At the DFT (r2SCAN) level, SrAg$_2$Sn$_2$ (P4/nmm) shows a strontium 4d density of states at the Fermi energy per eV per strontium atom of 0.36, a silver 4d density of states at the Fermi energy per eV per silver atom of 0.077, a tin 5s density of states at the Fermi energy per eV per tin atom of 0.058 and a tin 5p density of states at the Fermi energy per eV per tin atom of 0.58. At the DFT (r2SCAN) level, Sc4AgAu3 (R-3m) shows a scandium 3d density of states at the Fermi energy per eV per scandium atom of 0.79, a silver 4d density of states at the Fermi energy per eV per silver atom of 0.061 and a gold 5d density of states at the Fermi energy per eV per gold atom of 0.085. At the DFT (r2SCAN) level, Y$_2$CoNi (P2$_1$/m) shows an yttrium 4d density of states at the Fermi energy per eV per yttrium atom of 0.46, a cobalt 3d density of states at the Fermi energy per eV per cobalt atom of 0.42 and a nickel 3d density of states at the Fermi energy per eV per nickel atom of 0.30. According to DFT (r2SCAN), Mg$_3$Au (P6$_3$/mmc) has a gold 5d density of states at the Fermi energy per eV per gold atom of 0.024.